Crystal; Space group; Functional; Fermi-level DOS projected onto Ba 5d orbitals (per eV per Ba atom); Fermi-level DOS projected onto Pd 4d orbitals (per eV per Pd atom); Fermi-level DOS projected onto Sn 5s orbitals (per eV per Sn atom); Fermi-level DOS projected onto Sn 5p orbitals (per eV per Sn atom)
Ba2Pd4Sn3; Cmce, no. 64; r2SCAN meta-GGA; 0.50; 0.29; 0.069; 0.70